Calculations on Ti replacing Hf in polar orthorhombic hafnium dioxide (space group Pca21) (M_tot = 1 μ_B at q = -1, M_tot = 2 μ_B at q = -2) with r2SCAN + one-dimensional multiphonon theory with HSE06 coupling (remark: such values missed their lab check badly, and real capture can be far faster) yield a direct MPE electron capture cross section at 300 K (initial charge -1) of 3.8e-17 cm².